| Crystal | Space group | Case | Functional | Os nearest-neighbour distance in bulk [Å] | Löwdin charge of Os in the bulk [e] |
|---|---|---|---|---|---|
| Ta (tantalum) | No. 229 | osmium replacing tantalum at the 71-degree mixed (1/2)⟨111⟩ dislocation, 1/2⟨111⟩(110) slip system, dislocation line along ⟨111⟩, one defect every 8.5 Å along the dislocation | GGA-PBEsol | 2.78 | 0.25 |